Simulation summary

B3LYP-D4/C-PCM gives the intermediate along the hydrolytic pathway breaking the Al-As bond of Al(OH)<sub>2</sub>(H<sub>2</sub>O)-AsH<sub>2</sub> (cluster model for AlAs) by water in aqueous medium (3 further explicit waters, in pure water, hydrolysis; at this point: with the bond broken and no new group other than water on the metal) a Al-As distance (bond to the leaving group) of 4.284 Å.